Simulation summary

Within r²SCAN, RhPd4GaPb2 (I4/mcm) is found to have a total magnetic moment per atom of 0.00 μB/atom.
Within vdW-DF-cx, cubic SnTe is found to have a total magnetic moment per atom of 0.00 μB/atom.
Within an independent-particle absorption spectrum (r²SCAN, shifted to G0W0's gap), MgCdGeSe4 (Pnma) (gap: G0W0, wavelength: 589, thickness: 500) is found to have a calculated offset of the absorption edge above E_g of 0.45 eV, a real refractive index (589 nm) of 2.72 and a refractive-index anisotropy at 589 nm of 0.168.
Within r²SCAN, harmonic, K2Zn2AlAs3 (P3m1) is found to have a min. optical phonon freq. at Γ (DFT-r2SCAN, neg. if imag.) of 42 cm^-1, a highest Γ-point phonon frequency without LO-TO splitting (r2SCAN) of 353 cm^-1, a lowest wavenumber of the cell-doubling phonons calculated with r2SCAN (negative if imaginary) of 25 cm^-1, a largest imaginary phonon frequency (r2SCAN, given as negative, 0 if none) of 0 cm^-1, a highest frequency in the r²SCAN phonon dispersion of 356 cm^-1 and a r2SCAN phonon frequency averaged over all modes of 155 cm^-1.